1. NiVSb2 (space group P63/mmc): BEEF-vdW formation energy 0.0 eV per atom
2. SnCdSSe (space group P2/m): MS-B86bl formation energy -0.3 eV per atom
3. CdScPS (space group R3m): DFT-LDA formation energy -0.9 eV per atom
4. LaSnHfAs3 (space group P21/m): DFT (PBEsol) formation energy -0.8 eV per atom
5. BaAgPTe4 (space group I-4): DFT (PBEsol) (remark: doubtful: it relaxed to a cell whose proportions differ from the given one's by over 8%) formation energy -0.3 eV per atom
6. V2MoS6 (space group P-1): rVV10 formation energy -0.9 eV per atom
7. Sc4Co2Sn5 (space group C2/m): r2SCAN meta-GGA formation energy -0.5 eV per atom
8. ordered TiI2.5Br0.5 (space group Cm): rVV10 formation energy -1.2 eV per atom
9. Ba4O2TeSe (space group Amm2): r2SCAN meta-GGA formation energy -2.5 eV per atom
10. ordered Cd0.75Hg0.25Te (space group Pmm2): DFT (PBEsol) formation energy -0.3 eV per atom
11. AgCuBi (space group I4/mmm): HSE06 hybrid DFT (remark: doubtful: it includes the strain energy of another functional's geometry) formation energy 0.1 eV per atom
12. CrSn4C5 (space group P3m1): r2SCAN meta-GGA formation energy 0.7 eV per atom
13. titanium orthosilicate (TiSiO4) (space group I-4m2): RPA@r²SCAN formation energy -3.0 eV per atom
14. Au8In3Sn (space group R3m): DFT-LDA formation energy 0.0 eV per atom
15. SiNi3Ge2 (space group P3m1): optPBE-vdW (remark: doubtful: it includes the strain energy of another functional's geometry) formation energy -0.1 eV per atom
16. Hf2ZrV3N6 (space group P-62m): r2SCAN meta-GGA formation energy -1.3 eV per atom